DFT results

Formula & Symmetry & System & Theory & Result \\
\hline
Ag6CrCl12 & R-3 & - & r²SCAN & volume 23.4 Å³ per atom \\
ZrNbSi & I4/mmm & (001) surface & GGA-PBEsol & surface energy 2.07 J/m² \\